First-principles data

Compound; System; Functional; Remark; Result
pristine anatase TiO₂(101); etch step Cl2(g) → Cl (on 1 O) + Cl (on 1 Ti) (Cl2 breaking its Cl-Cl bond), 1.16 nm² slab cell; r²SCAN+rVV10; -; "Bader charge of the reacting Ti atom at the transition state 2.32 e; Bader charge of the reacting O atom at the transition state -0.93 e"
pristine TiN(100); "reaction RuCp2 → C10H9Ru* + H* (by C-H scission, on the surface's metal atoms; RuCp2 = bis(cyclopentadienyl)ruthenium) at a full inhibitor layer of bis(dimethylamino)dimethylsilane (bound by SiMe2(NMe2)2 → SiC4H12N* + C2H6N*; 1.1 per nm²), less one molecule per cell,, in-plane cell area 1.78 nm²"; r²SCAN+rVV10; an unconfirmed saddle; "Bader charge of the reacting Ti atom at the transition state 1.88 e; Bader charge of the reacting C atom at the transition state -0.44 e; Bader charge of the reacting H atom at the transition state 0.35 e"
clean C54-TiSi₂(001); reaction Mo(CO)6 → Mo(CO)5* + CO* (with further changes of bonds), in-plane cell area 1.57 nm²; r²SCAN+rVV10; "other bonds change too; the slab has a lower form"; "Bader charge of the reacting Ti atom at the transition state 1.28 e; Bader charge of the reacting Si atom at the transition state 0.56 e; Bader charge of the reacting Mo atom at the transition state 1.23 e; Bader charge of the reacting C atom at the transition state 0.58 e"